[HISS] N on O's site in amorphous InGaZnO4, at an O site originally bonded to Ga at 1.89 Å, Zn at 2.07 Å, In at 2.13 Å, Zn at 2.15 Å (remark: a learned potential made the glass; not checked against measurements, and a related check on crystals missed; one site in one model): charge-state transition level (+/-) under the CBM = 1.03 eV, charge-state transition level (+/-) referenced to the VBM = 2.40 eV